First-principles data

| formula | space group | system | functional | remark | work function [eV] |
|---|---|---|---|---|---|
| Ni2Pd3Fe3Mn2(110) surface | No. 99 | thickness t = 7.6 Å | PBEsol | not the ground state | 4.6 |